First-principles data

When a Ga atom (with a share of the trapped electrons; neighbours O at 1.91, 1.91 and 2.05 Å; nearest metal Ga at 2.47 Å; 2.55 Å from the defect) at interstitial H (charge -1; as a hydroxyl; nearest metals Ga at 2.3 Å, Zn at 2.4 Å, Ga at 2.6 Å, Ga at 3.1 Å and Zn at 3.2 Å) in amorphous Ga-Zn oxide (Ga:Zn = 5:1) is calculated with HSE06 on r2SCAN geometries (remark: such values missed their lab check; a learned potential made the glass; metals trap two of the electrons), the quadrupole coupling C_Q of ⁷¹Ga is -32.9 MHz and the field-gradient asymmetry η is 0.38.

We ran HSE06 on r2SCAN geometries on a Ga atom (bonded to 4 O; 3.45 Å from the defect) at an O vacancy holding two H (charge +2; as one H on metal and a hydroxyl; the missing O was bonded to 3 Ga; nearest metals Ga at 1.7 Å, Ga at 2.1 Å, Ga at 2.9 Å, Ga at 3.3 Å and Ga at 3.4 Å) in amorphous Ga2O3 (remark: such values missed their lab check; a learned potential made the glass; the sign means little, as η is near 1) and found that its quadrupole coupling C_Q of ⁷¹Ga is -20.4 MHz.

We ran LAK on r2SCAN geometries on a Ga atom (bonded to 4 O; 3.17 Å from the defect) at an O vacancy holding one H (charge +1; as H on metal; the missing O was bonded to 2 Ga and 1 Zn; nearest metals Ga at 1.7 Å, Zn at 3.0 Å, Ga at 3.0 Å, Ga at 3.2 Å and Ga at 3.5 Å) in amorphous Ga-Zn mixed oxide with a molar Ga-to-Zn ratio of 2:1 (remark: such values missed their lab check; a learned potential made the glass; includes a lasting rearrangement of the glass) and found that its quadrupole coupling C_Q of ⁷¹Ga is 19.9 MHz.